| Compound | System | Method | Remark | Result |
|---|---|---|---|---|
| substitutional Ag on one Si site 2.7 Å below the Si-terminated IrSi(011) surface | shortest axis b, longest axis c | rev-vdW-DF2 | this method missed its lab check on pure metals | E<sub>sub</sub> (Ag replacing Si, solid Ag and Si as references) 3.56 eV |
| Zn_Ni defect 4.0 Å beneath the Ni/Si-terminated (111) surface of NiSi | shortest axis b, longest axis c | RPBE on rescaled rev-vdW-DF2 geometries | the same calculation in rev-vdW-DF2 missed its lab check on pure metals | Zn_Ni defect formation energy (μ_Zn from solid Zn, μ_Ni from ferromagnetic bulk Ni) 1.99 eV |
| substitutional O on one Si site 4.1 Å below the Si-terminated NbSi<sub>2</sub>(10-12) surface | O moves off-site on relaxation | rev-vdW-DF2 | this method missed its lab check on pure metals | incorporation energy of O in place of Si (vs. gaseous H<sub>2</sub>O less H<sub>2</sub> for O, crystalline Si for the removed atom) 2.59 eV |
| single gallium atom substituted into the copper lattice 3.7 Å beneath the (110) face | - | RPBE on rescaled rev-vdW-DF2 geometries | the same calculation in rev-vdW-DF2 missed its lab check on pure metals | substitution energy E<sub>sub</sub> with GaH<sub>3</sub> gas minus 3/2 H<sub>2</sub> as the Ga reservoir and solid Cu as the Cu reservoir -1.49 eV |
| substitutional platinum impurity on a host site 0.7 Å below the stepped (321) face of molybdenum | - | r2SCAN+rVV10 on rescaled rev-vdW-DF2 geometries | the same calculation in rev-vdW-DF2 missed its lab check on pure metals | E<sub>sub</sub> (Pt replacing Mo, solid Pt and Mo as references) -0.73 eV; segregation energy E<sub>seg</sub> with respect to the same type of site at a depth of 4.0 Å (negative if this site is favoured) -1.03 eV |
| Nb_Ti defect 1.0 Å beneath the Si-terminated (111) surface of C54-TiSi<sub>2</sub> | axes chosen so that a < b < c | BEEF-vdW on rescaled rev-vdW-DF2 geometries | the same calculation in rev-vdW-DF2 missed its lab check on pure metals; the clean surface is partly reconstructed | E<sub>sub</sub> (Nb replacing Ti, solid Nb and Ti as references) 0.21 eV |
| Ga in place of one Si atom 0.6 Å below the Si-terminated hexagonal MoSi2(10-11) surface | - | r2SCAN+rVV10 on rescaled rev-vdW-DF2 geometries | the same calculation in rev-vdW-DF2 missed its lab check on pure metals | substitution energy E<sub>sub</sub> with GaH<sub>3</sub> gas minus 3/2 H<sub>2</sub> as the Ga reservoir and solid Si as the Si reservoir -1.54 eV; segregation energy E<sub>seg</sub> with respect to the same type of site at a depth of 4.5 Å (negative if this site is favoured) -0.46 eV |
| C in place of one Al atom in the top plane of the Al-terminated γ-TiAl(110) surface | indices of the four-atom cell, C relaxes off the site | r2SCAN+rVV10 on rescaled rev-vdW-DF2 geometries | the same calculation in rev-vdW-DF2 missed its lab check on pure metals; the slab may have a lower magnetic state | ΔE<sub>f</sub>(C_Al) vs. CH<sub>4</sub>(g) − 2 H<sub>2</sub>(g) and solid Al 2.55 eV; segregation energy E<sub>seg</sub> with respect to the same type of site at a depth of 5.5 Å (negative if this site is favoured) -0.90 eV |
| Mo in place of one W atom 1.5 Å below the W(100) surface | - | RPBE on rescaled rev-vdW-DF2 geometries | the same calculation in rev-vdW-DF2 missed its lab check on pure metals | E<sub>sub</sub> (Mo replacing W, solid Mo and W as references) -0.04 eV; segregation energy E<sub>seg</sub> with respect to the same type of site at a depth of 4.6 Å (negative if this site is favoured) 0.00 eV |
| Nb_Ru in a-Ru<sub>50</sub>Ta<sub>50</sub> | site-averaged | r2SCAN meta-GGA | not checked against measurements; a learned potential made the glass; only 2 sites gave a value | ΔE<sub>sub</sub>, reference: bulk Nb, bulk Ru 0.58 eV |
| Hf in place of one Cu atom 1.0 Å below the Al-terminated θ-CuAl2(001) surface | - | BEEF-vdW on rescaled rev-vdW-DF2 geometries | the same calculation in rev-vdW-DF2 missed its lab check on pure metals; a whole plane shifted sideways, so it may depend on the slab's size | E<sub>sub</sub> (Hf replacing Cu, solid Hf and Cu as references) 0.62 eV |
| N in place of one Rh atom 4.3 Å below the Rh(111) surface | N relaxes off the site | rev-vdW-DF2 | this method missed its lab check on pure metals | substitution energy E<sub>sub</sub> with NH<sub>3</sub> gas minus 3/2 H<sub>2</sub> as the N reservoir and solid Rh as the Rh reservoir 3.71 eV |
| Ga_Ru defect 0.2 Å beneath the CsCl-type RuSi(110) surface with mixed Ru/Si termination | - | r2SCAN+rVV10 on rescaled rev-vdW-DF2 geometries | the same calculation in rev-vdW-DF2 missed its lab check on pure metals | substitution energy E<sub>sub</sub> with GaH<sub>3</sub> gas minus 3/2 H<sub>2</sub> as the Ga reservoir and solid Ru as the Ru reservoir -0.16 eV; segregation energy E<sub>seg</sub> with respect to the same type of site at a depth of 4.2 Å (negative if this site is favoured) -2.18 eV |
| single nickel atom substituted into the tantalum lattice 2.2 Å beneath the (110) face | - | RPBE on rescaled rev-vdW-DF2 geometries | the same calculation in rev-vdW-DF2 missed its lab check on pure metals | formation energy of substitutional Ni with respect to elemental solid Ta and ferromagnetic bulk Ni 0.31 eV; segregation energy E<sub>seg</sub> with respect to the same type of site at a depth of 4.6 Å (negative if this site is favoured) 0.32 eV |
| Ta_Rh in RhAl(110) (Al/Rh-terminated, site depth 4.3 Å) | - | rev-vdW-DF2 | this method missed its lab check on pure metals | E<sub>sub</sub> (Ta replacing Rh, solid Ta and Rh as references) 3.56 eV |
| substitutional Nb on one Si site 4.5 Å below the Si-terminated CoSi<sub>2</sub>(111) surface | - | rev-vdW-DF2 | this method missed its lab check on pure metals; the thin clean slab is slightly more stable with its upper planes slid | E<sub>sub</sub> (Nb replacing Si, solid Nb and Si as references) 0.47 eV; segregation energy E<sub>seg</sub> with respect to the same type of site at a depth of 6.1 Å (negative if this site is favoured) 0.02 eV |
| Hf substituting for one Pt atom at a depth of 4.0 Å in Si-terminated PtSi(011) | shortest axis b, longest axis c | r2SCAN+rVV10 on rescaled rev-vdW-DF2 geometries | the same calculation in rev-vdW-DF2 missed its lab check on pure metals | E<sub>sub</sub> (Hf replacing Pt, solid Hf and Pt as references) 0.79 eV |
| Ga_Co in CoAl(110) (Al/Co-terminated, site depth 2.1 Å) | - | RPBE on rescaled rev-vdW-DF2 geometries | the same calculation in rev-vdW-DF2 missed its lab check on pure metals; run without spin, though it may be magnetic; metastable, as a structure with a displaced host atom lies lower | reaction energy for substituting Ga for Co, consuming GaH<sub>3</sub>(g) and releasing 3/2 H<sub>2</sub>(g) and ferromagnetic Co(s) 0.08 eV; segregation energy E<sub>seg</sub> with respect to the same type of site at a depth of 4.1 Å (negative if this site is favoured) -0.77 eV |
| single aluminum atom substituted into the ruthenium lattice 0.3 Å beneath the (10-11) face | - | rev-vdW-DF2 | this method missed its lab check on pure metals | E<sub>sub</sub> (Al replacing Ru, solid Al and Ru as references) -1.57 eV; segregation energy E<sub>seg</sub> with respect to the same type of site at a depth of 4.4 Å (negative if this site is favoured) -0.95 eV |
| Mg_Al defect 2.5 Å beneath the Al/Sc-terminated (111) surface of Al<sub>3</sub>Sc | - | rev-vdW-DF2 | this method missed its lab check on pure metals | E<sub>sub</sub> (Mg replacing Al, solid Mg and Al as references) 0.65 eV; segregation energy E<sub>seg</sub> with respect to the same type of site at a depth of 4.9 Å (negative if this site is favoured) 0.07 eV |
| substitutional In on one Si site 3.0 Å below the Si-terminated NiSi<sub>2</sub>(111) surface | - | r2SCAN+rVV10 on rescaled rev-vdW-DF2 geometries | the same calculation in rev-vdW-DF2 missed its lab check on pure metals | substitution energy E<sub>sub</sub> with InH<sub>3</sub> gas minus 3/2 H<sub>2</sub> as the In reservoir and solid Si as the Si reservoir -1.21 eV; segregation energy E<sub>seg</sub> with respect to the same type of site at a depth of 4.6 Å (negative if this site is favoured) -0.06 eV |
| Cl in place of one Si atom in the top plane of the Si-terminated MnP-type RhSi(011) surface | axis convention b < a < c, Cl relaxes away from the substitutional site | BEEF-vdW on rescaled rev-vdW-DF2 geometries | the same calculation in rev-vdW-DF2 missed its lab check on pure metals; metastable, as the impurity lies lower away from the site | E<sub>sub</sub> (Cl from HCl(g) − ½H<sub>2</sub>(g), Si to Si(s)) 0.90 eV; segregation energy E<sub>seg</sub> with respect to the same type of site at a depth of 4.2 Å (negative if this site is favoured) -2.67 eV |
| W in place of one Co atom 0.9 Å below the Co/Si-terminated CoSi(100) surface | - | rev-vdW-DF2 | this method missed its lab check on pure metals; the clean slab may be magnetic | W_Co defect formation energy (μ_W from solid W, μ_Co from ferromagnetic bulk Co) 1.53 eV |
| B in place of one N atom 4.3 Å below the TiN(100) surface | - | BEEF-vdW on rescaled rev-vdW-DF2 geometries | the same calculation in rev-vdW-DF2 missed its lab check on pure metals | substitution energy (B taken from gaseous BH3 minus 3/2 H2, N returned to gaseous NH3 minus 3/2 H2) 0.59 eV |
| Ge_Ir in IrAl(110) (Al/Ir-terminated, site depth 2.3 Å) | - | rev-vdW-DF2 | this method missed its lab check on pure metals | E<sub>sub</sub> (Ge replacing Ir, solid Ge and Ir as references) 2.32 eV; segregation energy E<sub>seg</sub> with respect to the same type of site at a depth of 4.4 Å (negative if this site is favoured) -0.94 eV |
| Ga in place of one Ir atom 4.6 Å below the stepped Ir(211) surface | - | BEEF-vdW on rescaled rev-vdW-DF2 geometries | the same calculation in rev-vdW-DF2 missed its lab check on pure metals | substitution energy E<sub>sub</sub> with GaH<sub>3</sub> gas minus 3/2 H<sub>2</sub> as the Ga reservoir and solid Ir as the Ir reservoir -1.55 eV |
| one Sb dopant at a first-layer Pd lattice site of the Pd(111) slab | - | BEEF-vdW on rescaled rev-vdW-DF2 geometries | the same calculation in rev-vdW-DF2 missed its lab check on pure metals | substitution energy E<sub>sub</sub> with SbH<sub>3</sub> gas minus 3/2 H<sub>2</sub> as the Sb reservoir and solid Pd as the Pd reservoir -3.82 eV; segregation energy E<sub>seg</sub> with respect to the same type of site at a depth of 4.5 Å (negative if this site is favoured) -0.44 eV |
| W_Si defect 3.1 Å beneath the Ni-terminated (100) surface of δ-Ni<sub>2</sub>Si | shortest axis b, longest axis c | RPBE on rescaled rev-vdW-DF2 geometries | the same calculation in rev-vdW-DF2 missed its lab check on pure metals; the clean slab may be magnetic | E<sub>sub</sub> (W replacing Si, solid W and Si as references) 2.71 eV |
| Al_Ru in a-Ru<sub>72</sub>B<sub>28</sub> | site-averaged | RPBE on r2SCAN geometries | not checked against measurements; a learned potential made the glass | ΔE<sub>sub</sub>, reference: bulk Al, bulk Ru -1.13 eV |
| one Ni atom replacing one Si atom 4.4 Å under the Si-terminated (112) face of WSi<sub>2</sub> in its tetragonal form | - | r2SCAN+rVV10 on rescaled rev-vdW-DF2 geometries | the same calculation in rev-vdW-DF2 missed its lab check on pure metals | formation energy of substitutional Ni with respect to elemental solid Si and ferromagnetic bulk Ni 1.57 eV |
| F substituting for one Si atom at a depth of 0.4 Å in Sc-terminated ScSi(010) | axes c < a < b, F relaxes off the site | r2SCAN+rVV10 on rescaled rev-vdW-DF2 geometries | the same calculation in rev-vdW-DF2 missed its lab check on pure metals; run without spin, though it may be magnetic | E<sub>sub</sub> (F from HF(g) − ½H<sub>2</sub>(g), Si to Si(s)) -0.90 eV; segregation energy E<sub>seg</sub> with respect to the same type of site at a depth of 5.4 Å (negative if this site is favoured) -1.07 eV |
| S in place of one Ti atom 4.0 Å below the Al-terminated Al3Ti(110) surface | S relaxes off the site | RPBE on rescaled rev-vdW-DF2 geometries | the same calculation in rev-vdW-DF2 missed its lab check on pure metals | incorporation energy of S in place of Ti (vs. gaseous H<sub>2</sub>S less H<sub>2</sub> for S, crystalline Ti for the removed atom) 1.90 eV |